DFT results

a-SiO2 with 4.1 surface OH sites per nm², etch step (*O)2SiF2 + H2(g) → (*O)SiHF2 + *OH (H2 breaking the Si-O back bond; once the site has reacted with 1 HF), at the silicon atom that originally has 1.57 and 1.58 Å Si-F bonds and 1.60 and 1.61 Å Si-O bonds, losing the 1.61 Å bond, 1.45 nm² per cell / r2SCAN+rVV10 (remark: one patch of a glass that a learned potential made; one site of one small amorphous model; the surface is metastable, as it has a lower form; charges from the smooth valence density) / Bader effective charge of the reacting Si atom at the reaction's saddle point: 3.21 e / Bader effective charge of the reacting O atom at the reaction's saddle point: -1.54 e
clean C54-TiSi2(001) surface, reaction MoO2Cl2 → MoOCl2* + O* at a full inhibitor layer of pyridine (bound by pyridine → C5H4N* + H*; 3.8 per nm²), in-plane cell area 1.57 nm² / r2SCAN+rVV10 (remark: the slab has a lower form) / atoms-in-molecules (AIM) charge of the reacting Si atom at the transition state: 0.23 e / atoms-in-molecules (AIM) charge of the reacting Mo atom at the transition state: 1.33 e / atoms-in-molecules (AIM) charge of the reacting O atom at the transition state: -1.44 e
NH2/NH-terminated amorphous Si3N4 (4.3 NH2/nm², 4.3 NH/nm²), reaction N-H* + APTES → N-Si(OEt)2(C3H8N)* + EtOH (APTES = (3-aminopropyl)triethoxysilane), in-plane cell area 1.16 nm² / r2SCAN+rVV10 (remark: one patch of a glass that a learned potential made; the slab has a lower form) / atoms-in-molecules (AIM) charge of the reacting Si atom at the transition state: 3.19 e / atoms-in-molecules (AIM) charge of the reacting O atom at the transition state: -1.26 e
uncovered W(110) surface, reaction SiH2Cl2 → SiH2Cl* + Cl* (dissociative adsorption), in-plane supercell area 1.13 nm² / r2SCAN+rVV10 / Bader partial charge of the reacting silicon atom at the transition state: 1.46 e / Bader partial charge of the reacting chlorine atom at the transition state: -0.63 e
bare Mo(110), reaction SiH2Cl2 → SiH2Cl* + Cl* (dissociative adsorption), 1.12 nm² cell / r2SCAN+rVV10 / Bader partial charge of the reacting silicon atom at the transition state: 1.50 e / Bader partial charge of the reacting chlorine atom at the transition state: -0.66 e